When an O atom (bonded to 1 In, 1 Ga and 1 Zn; 2.70 Å from the defect) at an O vacancy holding two H (charge +2; as one H on metal and a hydroxyl; the missing O was bonded to 2 Ga and 2 Zn; nearest metals Ga at 1.8 Å, Ga at 1.9 Å, Zn at 2.6 Å, Zn at 3.4 Å and Zn at 3.6 Å) in amorphous InGaZnO4 of low density (5.24 g/cm³) is calculated with HSE06 on r²SCAN geometries (remark: such values missed their lab check; a learned potential made the glass; includes a lasting rearrangement of the glass), the ¹⁷O quadrupolar coupling constant C_Q is 5.38 MHz.
We ran r²SCAN+rVV10 on one Cr atom on free-standing monolayer InSe with one Se vacancy in the upper face (at the transition state for passing through) and found that its deformation energy of the sheet is 1.96 eV.
We ran rev-vdW-DF2 on the reaction RhF6(g) + 3 H2(g) → Rh(s) + 6 HF(g) (remark: this method missed its lab check, putting depositions too far uphill) and found that its electronic contribution to the reaction energy is -7.29 eV, its ΔG at 200 °C with each gas at 1 bar is -8.49 eV, its ΔG at 300 °C with each gas at 1 bar is -8.82 eV and its ΔG at 400 °C with each gas at 1 bar is -9.14 eV.
We ran r²SCAN+rVV10 on a surface Al atom (bonded to 5 O; 1.4 Å below the adsorbate-free surface's top heavy atom) beside the adsorbed product of the step O-H* + MoF6 → O-MoF5* + HF on hydroxylated α-Al2O3(0001), with 15.3 bridging OH per nm² (coverage 0.73 per nm²) (remark: the product may have lower forms) and found that its d_min(Al–O) is 1.79 Å and its d_max(Al–O) is 1.92 Å.
When an isolated Mo adatom on one Ru layer pseudomorphic with Ir(111) is calculated with transition-state theory on r²SCAN+rVV10 (remark: not checked against measurements; the program warned about an electronic state; the added element's arrangement is assumed), the rate constant k_hop(25 °C) per path, easiest direction is 330 s⁻¹, the rate constant k_hop(100 °C) per path, easiest direction is 32000 s⁻¹, the rate constant k_hop(250 °C) per path, easiest direction is 6.1e+06 s⁻¹ and the rate constant k_hop(400 °C) per path, easiest direction is 1.1e+08 s⁻¹.
We ran scalar-relativistic MP2 on an isolated Sc⁰–La⁰ atom pair (lowest electronic state found, relative to the separate atoms) (remark: not checked against measurements) and found that its E_int at R = 0.4 Å is 3609.1 eV, its E_int at R = 0.45 Å is 2631.7 eV, its E_int at R = 0.5 Å is 1929.3 eV, its E_int at R = 0.6 Å is 1059.0 eV, its E_int at R = 0.7 Å is 623.8 eV and its E_int at R = 0.8 Å is 393.8 eV.
When the reaction Zr-O + H2 → Zr-H + H-O of one molecule with one Zr-O bond in ZrO2 in the amorphous state (at one 2.16 Å bond picked for a low product, with the attacked Zr bonded to 6 O, and the leaving O to 3 Zr at angles of 101° and 102° to the bond) is calculated with PBE0-D3(BJ) on r²SCAN+rVV10 geometries (remark: barely checked against measurements; a learned potential made the glass; other bonds change too; probably about 0.2 eV too low, to judge by coupled cluster on molecules; the search is unsure in glasses with a metal; the attacked bond doesn't fully break; includes a lasting rearrangement of the glass), the ΔE‡ (relative to the separated gas molecule and glass) is 0.96 eV.
When gaseous InF(dmp) (name: (3-dimethylaminopropyl)fluoroindium) is calculated with ωB97M-V//ωB97X-D3(BJ) (remark: not checked against measurements), the EA_ad is 1.47 eV.
When an O atom (bonded to C, and to Ru of the surface; one of 3 alike) of intact adsorbed Mo(CO)6 on clean RuAl(110) (coverage 1.00 per nm²) is calculated with RPBE ΔSCF on r²SCAN+rVV10 geometries (remark: its lab check passed, but had no case like this; at best metastable, as a reacted form is lower), the O 1s binding energy (referenced to the Fermi level, calibrated to one measured line) is 531.05 eV.
When the reaction SiN(C(CH3)(NCH(CH3)2))(CH(CH3)2)* → iPr-amd* + Si* on Cu(111) (iPr-amd: N,N'-diisopropylacetamidinate) is calculated with RPBE//rev-vdW-DF2 (remark: not checked against measurements), the reaction energy E_rxn, non-interacting separate adsorbates is 1.08 eV.
We ran optB88-vdW//rev-vdW-DF2 on the reaction Zr(CH3NCH2)* → Zr* + CH3NCH2* on Si-terminated ZrSi2(021) (axes c < a < b) (remark: the same calculation in rev-vdW-DF2 missed its lab check) and found that its activation energy from the adsorbed reactant is 1.14 eV.
We ran r²SCAN-D4//PBE0-D3(BJ) on the gas-phase reaction SnCpCl3 → SnCl3 + Cp (remark: not checked against measurements) and found that its bond dissociation enthalpy (BDE) at 298 K is 195.8 kJ mol⁻¹.
We ran one-shot HSE06 on r²SCAN+rVV10 orbitals and geometries on a slab model of the orthorhombic Pca21 Hf0.5Zr0.5O2 (001) surface (free-standing, 6 cation layers) (polar axis c, Hf and Zr in alternate planes, 1×2 cell, with 2 × (OH⁻ added on the positive face and H⁺ added on the negative face), doped with 1 Sr for Hf and 1 O vacancy per 53 Å² cell, dopants in the middle layers) (remark: not checked against measurements; the doped film is only metastable; sensitive to the arrangement of H; the k-mesh can miss a band edge) and found that its ionization potential of the positively poled surface is 7.24 eV, its ionization potential of the negatively polarized surface is 6.70 eV, its electron affinity E_vac − EC on the side with positive bound polarization charge is 2.02 eV, its P− surface electron affinity is 1.47 eV and its theoretical energy gap (counting any surface states) is 5.2 eV.
When the reaction MoO2Cl* + H2 → MoHOCl(OH)* on amorphous WO3 with 4.1 OH per nm² (a model of tungsten's native oxide), carrying the product of O-H* + MoO2Cl2 → O-MoO2Cl* + HCl (1.46 nm² cell) is calculated with r²SCAN+rVV10 (remark: one patch of a glass that a learned potential made; the precursor's own reaction is doubtful), the length of the new H-O bond in the product is 0.97 Å and the length of the new Mo-H bond in the product is 1.68 Å.
We ran r²SCAN+rVV10//rev-vdW-DF2 on the bond-breaking step that turns adsorbed SiCl3CH3 into adsorbed SiCl2CH3 plus chlorine adatom on Co/Si-terminated CoSi(100) (remark: not checked against measurements; an adsorbed state has a lower form, perhaps behind a barrier; the slab's lower magnetic state isn't used) and found that its reaction energy E_rxn, non-interacting separate adsorbates is -0.95 eV.
We ran r²SCAN+rVV10 on SiCl4/α-cristobalite SiO2(101) with 4.9 OCH3 nm⁻² (coverage 0.61 per nm², reacted: split into SiCl3 (on O) and CH3Cl (with CH3 from the surface, unbound), 1 Si-Cl bond opened) (remark: not checked against measurements; other products may be lower) and found that its adsorption energy with surface reaction, referenced to the gas-phase molecule (exothermic negative) is -1.21 eV.